Computed values

r²SCAN+rVV10 on rescaled PBEsol geometries run on Cu (Fm-3m), solute Ru on the (111) surface, unreconstructed, with the A step (close-packed, with a square microfacet), on the vicinal (557) surface with terraces 12.4 Å wide, one Ru per 7.6 Å of step, with Ru in place of a step-edge Cu atom finished: μ(Ru) = 1.6 μB
r2SCAN run on Hf (P63/mmc), Ru migration by the vacancy mechanism, on Hf's site, paired with a vacancy of Hf finished: magnetic moment of Ru in the lowest-energy state = 0.0 μB, relaxation volume in the lowest-energy state = -17.9 Å^3, minimum Ru-Hf distance in the ground state = 2.68 Å